According to r²SCAN ΔSCF on r²SCAN+rVV10 geometries, a Hf atom (in C9H23HfN3; bonded to 3 N, and to 2 O of the surface) of the adsorbed product of the step O-Hf(NEtMe)3* + O → O-Hf(NEtMe)2(NMeCHMe)* + OH (earlier: Hf(NEtMe)4 binds at O-H and loses NEtMe as HNEtMe) on hydroxylated monoclinic HfO2(-111), with 2.3 terminal OH and 2.3 bridging OH per nm² (coverage 0.76 per nm²) (remark: its lab check passed, but had no case like this; the product may have lower forms; less sure for a transition metal in a compound) has an E_B(Hf 4f7/2) − E_B(substrate Hf 4f7/2) of -1.04 eV, an initial-state component of the Hf 4f7/2 binding energy shift with respect to the substrate line of -0.71 eV and a final-state contribution to the Hf 4f7/2 core-level shift relative to the substrate peak of -0.33 eV.